DFT results

At the transition-state theory on r²SCAN+rVV10 (no better than guessing on published processes) level, the initial uptake of bis(ethylcyclopentadienyl)ruthenium after the inhibitor hexamethyldisilazane (100 Pa; a layer with a one-molecule gap in each cell wherever it stays) on clean TiN(100) vs. amorphous Si3N4 (4.3 NH2/nm², 4.3 NH/nm²) (precursor supplied at 10 Pa) (remark: this method missed its lab check on sticking probabilities; first steps on ideal surfaces, not a film's selectivity; one patch of a glass that a learned potential made; the limits are for a further step that takes 1 s or no time; the slab has a lower form; this approach missed its lab check on selectivity; uptake on Si3N4 is rough; uptake on TiN(100) is rough) shows a lower-bound log₁₀ uptake-rate ratio, TiN(100)/Si3N4, at 150 °C of 23.0 and an upper limit of lg(R_TiN(100)/R_Si3N4) at T = 150 °C of 24.2.